Computed values

With r2SCAN, we obtain for Mg3P2 (Pn-3m) a computed lowest direct bandgap of 1.535 eV. Measurements on Mg3P2 (Ia-3) find a band gap of 1.6 eV (approximate value).
Calculations on W4S5Se3 (Pm) (Pm order with 25% unlike pairs) with PBE+D3(BJ) yield a computed lowest direct bandgap of 1.279 eV.
Calculations on a two-dimensional (2D) nanosheet of GaInS$_2$ with PBEsol yield a computed lowest direct bandgap of 2.164 eV.
With PBE+D3, we obtain for Na2ZnSnO4 (C2221) (on the lattice of Na2ZnGeO4) (remark: doubtful: it relaxed to a cell whose proportions differ from the given one's by over 8%) a computed lowest direct bandgap of 1.887 eV.